First-principles data

When Pd<sub>3</sub>Si<sub>4</sub> (R-3m) is calculated with DFT-PBEsol, the energy of formation is -0.40 eV/atom.
We ran PET-OMat-S (machine-learned potential) on LiCaFeO<sub>3</sub> (C2) and found that its elastic Debye temperature is 569.3 K.